CuPdSn2 (space group Pnnm), cell parameters taken from AuCuSn2 by WC -> density of states within about 0.2 eV of the Fermi level 0.445 states/eV per atom